DFT results

## SrNi(PO4)2 [C2/m]
r²SCAN+U results
electron effective mass along b: 1.2 m_e
me* at 3° from [10−1]: 3.6 m_e
me* at 7° from [101]: 16 m_e

## YNi2Tl [Pmma]
r2SCAN results
R at λ = 450 nm: 53 %
R at λ = 550 nm: 54 %
R at λ = 633 nm: 58 %
R at λ = 650 nm: 59 %

## ordered MgIn1.5Ga0.5 [Pmm2]
r2SCAN results
remark: elastically unstable
elastic tensor component C11: 88.4 GPa
elastic tensor component C12: 23.3 GPa
elastic tensor component C13: 23.9 GPa
elastic tensor component C22: 79.2 GPa
elastic tensor component C23: 50.2 GPa
elastic tensor component C33: 54.0 GPa

## ZrVIr [Imma]
r2SCAN results
average Bader volume of Zr: 13.9 Å^3
average Bader volume of V: 12.1 Å^3
average Bader volume of Ir: 23.2 Å^3

## BaIn4 [C2/m]
r2SCAN results
ΔHf: -0.47 eV/atom

## EuGa2Sb2O7 [R32]
r2SCAN results
Ga–O nearest-neighbor distance: 1.80 Å
Sb–O nearest-neighbor distance: 1.97 Å
Eu–O nearest-neighbor distance: 2.55 Å

## SrIn6Ga2 [P4/mmm]
r2SCAN results
K0: 43 GPa

## Co2Nb2O7 [C2/m]
r²SCAN+U results
maximum integrated spin magnetization within an atomic sphere: 2.59 μB